Computed values

Cr3(P2O7)2 (P-1) was studied in r2SCAN+U, where its net magnetization equals 0.10 Bohr magnetons per atom.
La3RuTe2 (I4/mmm) was studied in r2SCAN+rVV10, where its mean net atomic charge of La from Bader analysis equals 1.43 e, its mean net atomic charge of Ru from Bader analysis equals -1.77 e and its mean net atomic charge of Te from Bader analysis equals -1.26 e.